compound & space group & system & method & nearest-neighbor distance averaged over all atoms [Å] & average distance from the Zn site to its 12 nearest neighbors [Å] \\
\hline
AuZn3 & Pm-3m & on the lattice of AuNi3 & r2SCAN & 2.590 & 2.590 \\